At the LAK level, MoP (space group No. 194) shows an electronic DOS in a window of about ±0.4 eV centered on the Fermi energy of 0.404 states/eV per atom.
At the SCAN level, Ta4NbVN6 (space group No. 143) shows an electronic DOS in a window of about ±0.4 eV centered on the Fermi energy of 0.163 states/eV per atom and a Ta5VN6–Nb5VN6 mixing energy (P-6 endmembers as reference) of -0.339 meV per atom.
At the r²SCAN+SOC level, Cu_Ge in Co3NiGeSi3 (space group No. 146) (1 out of 4) shows an electronic DOS in a window of about ±0.4 eV centered on the Fermi energy of 0.311 states/eV per atom.
According to DFT-PBEsol, Sn_Pb in Li6PtPb2 (space group No. 189) (1 out of 6) (remark: doubtful) has an electronic DOS in a window of about ±0.4 eV centered on the Fermi energy of 0.258 states/eV per atom.